Simulation summary

SiP2O7 [P6_3/m] was studied in GW (G0W0 from r²SCAN), where its calculated direct band gap equals 10.07 eV, its Z_VBM equals 0.82 and its Z(CBM) equals 0.87.

Within GW (G0W0 from r²SCAN), the barium zinc phosphide Ba2ZnP2 [Ibam] is found to have a calculated direct band gap of 1.54 eV, a Z_VBM of 0.75, a Z(CBM) of 0.78, a calculated band gap with SOC of 1.36 eV and a calculated Eg^dir (with SOC) of 1.51 eV.

Mn3OF5 [P-1] was studied in DFT-HSE06, where its calculated direct band gap equals 1.77 eV.

the lithium americium oxide Li3AmO4 [I4/mmm] was studied in DFT-HSE06, where its calculated direct band gap equals 3.16 eV.

AgPd(CO3)2 [P-1] was studied in DFT-HSE06, where its calculated direct band gap equals 1.89 eV.

SiBr4 [P2_1/c] was studied in r²SCAN+rVV10, where its calculated direct band gap equals 4.69 eV.

Within DFT-HSE06, SrCaPCl [P3m1] is found to have a calculated direct band gap of 2.79 eV and a calculated band gap with SOC of 2.72 eV.

Within r²SCAN+rVV10, the cesium holmium thulium selenide Cs2HoTmSe4 [P2/m] (remark: 4f levels left out) is found to have a calculated direct band gap of 2.09 eV.

K2Sc(CO3)(PO4) [P21/m] was studied in DFT-HSE06, where its calculated direct band gap equals 6.56 eV and its calculated band gap with SOC equals 6.53 eV.

BaSr2As4 [Fdd2] was studied in DFT-HSE06, where its calculated direct band gap equals 1.31 eV and its calculated band gap with SOC equals 1.11 eV.

the lithium erbium indium chloride LiErIn2Cl6 [P2_1/c] was studied in DFT-HSE06 (remark: 4f levels left out), where its calculated direct band gap equals 4.34 eV.

Within GW (G0W0 from r²SCAN), the lutetium bismuth oxide LuBiO4 [C2/c] is found to have a calculated direct band gap of 2.17 eV, a Z_VBM of 0.72, a Z(CBM) of 0.77, a calculated band gap with SOC of 2.08 eV and a calculated Eg^dir (with SOC) of 2.15 eV.